Calculated properties

[DFT-PBEsol] ScAlO3 [R3c], (11-20) surface, 7.6 Å film: electron affinity = 2.9 eV
[DFT-PBEsol] hexagonal CdS (10-10), 10.7 Å thick: electron affinity = 4.5 eV; vs experiment: CdS (P63mc): electron affinity = 4.5 eV (approximate value)